First-principles data

Q: What does r2SCAN meta-GGA give for YIrB in P2_1/c?
A: The volume per atom is 16.6 Å3/atom.

Q: What does r2SCAN meta-GGA give for Ga2ZrO3 in P21/c?
A: The volume per atom is 13.6 Å3/atom.